First-principles data

Ti2Co3Ga [R-3m]
functional: BEEF-vdW
calculated energy band gap: 0.0 eV